{"formula": "SiH-Si bond cleavage on model Si(100) (under the dimer of a Si9 cage, H caps, etchant: HF₂⁻, solvent: water)", "case": "adduct-free direct pathway, 1 M etchant, 3 added explicit waters", "xc": "ωB97M-V/C-PCM//B3LYP-D4", "remark": "this method missed its lab check; a lower path may exist", "maximum Gibbs energy rise from the reactants or any minimum to a later transition state at 25 °C [kJ/mol]": 115.7, "lg(k/s⁻¹) per bond from Eyring theory at 25 °C and c(etchant) = 1 mol/L": -7.5}
{"formula": "the reaction Al(CH3)3* → Al(CH3)2* + CH3* on Al/Ni-terminated NiAl(110) precovered with 0.6 iPr-amd per nm²", "case": "1.64 nm² cell, iPr-amd: N,N'-diisopropylacetamidinate", "xc": "rev-vdW-DF2", "remark": "this method missed its lab check on clean surfaces' barriers; the clean surface's cell may differ in width", "ΔETS relative to the clean surface (gas-phase reference for both) [eV]": -0.04}
{"formula": "bare TiN(100)", "case": "reaction Ru(C6H6)(chd) → Ru(chd)* + C6H6* (Ru(C6H6)(chd) = (benzene)(1,3-cyclohexadiene)ruthenium) at a full inhibitor layer of bis(dimethylamino)dimethylsilane (bound by SiMe2(NMe2)2 → SiC4H12N* + C2H6N*; 1.1 per nm²), less one molecule per cell,, 1.78 nm² cell, gas at 10 Pa", "xc": "transition-state theory on rev-vdW-DF2//r2SCAN+rVV10", "remark": "not checked against measurements; from a constrained structure, not a true saddle; with estimated vibrations", "kB T² d ln k/dT for the reaction from the adsorbed state at 250 °C [eV]": 0.51, "log10(k/s⁻¹) from the adsorbed state at 250 °C": 8.1, "log10 of the rate constant of the reverse reaction in s⁻¹ at 250 °C": -1.4, "base-10 logarithm of the reactive sticking coefficient, 250 °C": -3.3}
{"formula": "one Rh atom on free-standing pristine graphene, at 2% biaxial tension", "case": "where it lands, in a periodic sheet of 72 atoms", "xc": "r2SCAN+rVV10", "work function on the adatom side of the sheet [eV]": 4.06}
{"formula": "amorphous Si3N4 with 4.3 NH2 and 4.3 NH per nm²", "case": "reaction N-H* + Ru(cymene)(chd) → N-Ru(cymene)(chd·H)* (Ru(cymene)(chd) = (1,3-cyclohexadiene)(p-cymene)ruthenium), 1.16 nm² cell, gas at 10 Pa", "xc": "transition-state theory on optB88-vdW//r2SCAN+rVV10", "remark": "r2SCAN+rVV10 missed its lab check on sticking probabilities; a lower path may exist; crowded by its periodic images; its edge-sharing tetrahedra may be unusually reactive; one patch of a glass that a learned potential made; the slab has a lower form", "kB T² d ln k/dT for the reaction from the adsorbed state at 250 °C [eV]": 1.39, "log10(k/s⁻¹) from the adsorbed state at 250 °C": 0.3, "log10 of the rate constant of the reverse reaction in s⁻¹ at 250 °C": 7.0, "log10(forward TOF / s⁻¹) at 250 °C, without the back reaction": -3.4}
{"formula": "freestanding HfO₂ membrane with (010) faces and 6 cation layers, derived from the monoclinic P21/c polymorph", "case": "both in-plane lattice parameters strained by -3%, bare faces", "xc": "one-shot HSE06 on r2SCAN+rVV10 orbitals and geometries", "remark": "not checked against measurements; the k-mesh can miss a band edge", "mean IE of the two faces [eV]": 9.28, "EA (average of both surfaces) [eV]": 3.70, "theoretical band gap (counting any surface states) [eV]": 5.58}
{"formula": "otherwise clean GaAs(001)-c(4×4)α", "case": "reaction CH3* → CH3(g) (desorption of a radical) at a surface Ga atom, a neighbouring As bears nothing, the dimer is the middle one of its block, 1.28 nm² cell", "xc": "r2SCAN+rVV10", "remark": "not checked against measurements", "desorption energy [eV]": 1.86}
{"formula": "Zn/W co-substituted Pca2₁ ZrO₂ (Zn on 3.12% of cation sites, W on 3.12% of cation sites)", "case": "fully relaxed, single Zr₃₀ZnWO₆₄ SQS", "xc": "r2SCAN+rVV10", "effective coordination number around Zn": 5.4, "mean interatomic distance from Zn to its bonded neighbors [Å]": 2.130, "effective coordination number around Zr": 6.7, "mean interatomic distance from Zr to its bonded neighbors [Å]": 2.142, "effective coordination number around W": 6.2, "mean interatomic distance from W to its bonded neighbors [Å]": 1.968}